Calculated properties

GGA-PBEsol run on substitutional Al on the Ni site at the 52.2° Σ75 (3 -4 0)/(2 -11 10) asymmetric grain boundary in CsCl-type NiAl, 6.5 antisites per square nanometer, most stable of the structures examined (remark: not checked against measurements; may depend on the cell's size) finished: segregation energy averaged over the antisite atoms (from a substitutional site in bulk NiAl, negative = favourable) = -1.15 eV